Computed values

Q: What does HSE06 at r²SCAN's lattice give for a defect pair of a H interstitial defect and a H interstitial defect in ZnTe (charge 0, nearly D2d symmetry, local vibrational mode: the 2nd highest of 4, mainly a rattling of the whole H2 molecule, 2-fold degenerate)?
A: The harmonic mode frequency ω (64-site supercell, Brillouin zone sampled at one point) is 577 cm-1.

Q: What does r²SCAN+rVV10 give for the band of the antisymmetric N-C stretch of CH3 bonded to N (mixed with the rock of CH3 bonded to N; the higher in wavenumber of 2 such; 3 modes per cell) at the reacting site after the step Hf(NMe2)4 → Hf(NMe2)3* + NMe2* on bare (111)-oriented Ir (in-plane cell area of 1.0 nm²) (remark: such values missed their lab check in r2SCAN+rVV10; the product may have lower forms)?
A: The mean harmonic wavenumber weighted by IR intensity is 1167 cm-1.

Task: estimate the r²SCAN+rVV10 result for a loss peak (mostly the symmetric N-H stretch of NH2 bonded to two Ru) in the infrared difference spectrum (after less before, reacting groups only, field normal to the surface, 20 cm-1 line width) of the step NH2* → NH* + H* (earlier: NH2 is adsorbed alone) on bare (0001)-oriented Ru (in-plane cell area of 1.0 nm²) (remark: such values missed their lab check in r2SCAN+rVV10; the product may have lower forms).
Answer: vibrational frequency in the harmonic approximation 3405 cm-1

Task: estimate the PBEsol result for the band of the bend of CH bonded to two C and Ru (mixed with the C-C stretch of CH bonded to two C and Ru; the highest in wavenumber of 6 such; 2 modes per cell) at the reacting site after the step Si-H* + RuCp2 → Si-Ru(C5H5)* + CpH on H-terminated Si(100)-(2×1) (one H per dimer atom) (in-plane cell area of 1.2 nm²) (remark: the product may have lower forms).
Answer: mean harmonic wavenumber weighted by IR intensity 1388 cm-1